Computed values

Crystal & Space group & Theory & Remark & Result & measured \\
\hline
BaFMnP & P4/nmm, No. 129 & r2SCAN & - & E_above_hull 0.0 meV/atom; atomization energy per atom 4.63 eV/atom; density 4.87 g cm⁻³ & - \\
CrO8VY2 & F222, No. 22 & r2SCAN+U & - & E_above_hull 1 meV/atom; density 4.27 g cm⁻³ & - \\
Ca2(C2O4)Cl2·2H2O & C2/m, No. 12 & r2SCAN & - & E_above_hull 2 meV/atom; atomization energy per atom 4.83 eV/atom; density 2.43 g cm⁻³ & - \\
AgSSb & Pnma, No. 62 & r2SCAN+rVV10 & - & E_above_hull 72 meV/atom; atomization energy per atom 3.12 eV/atom; density 5.45 g cm⁻³; formation enthalpy with spin-orbit coupling -0.102 eV/atom & - \\
Ba2DyNbO6 & Fm-3m, No. 225 & r2SCAN & 4f levels left out & E_above_hull 0.0 meV/atom; density 6.86 g cm⁻³ & density = 6.89 g/cm³ \\
Mg2O5Te & C2/c, No. 15 & r2SCAN & - & E_above_hull 10 meV/atom; atomization energy per atom 4.60 eV/atom; density 4.80 g cm⁻³; formation enthalpy with spin-orbit coupling -2.107 eV/atom & - \\
BaSe2 & C2/c, No. 15 & r2SCAN+rVV10 & - & E_above_hull 11 meV/atom; atomization energy per atom 4.18 eV/atom; density 4.96 g cm⁻³ & density = 4.94 g/cm³ (ThC2 type, X-ray diffraction) \\
MgCdTeSe & Cc & r2SCAN+rVV10 & - & E_above_hull 74 meV/atom; atomization energy per atom 3.01 eV/atom; density 4.69 g cm⁻³; formation enthalpy with spin-orbit coupling -0.915 eV/atom & - \\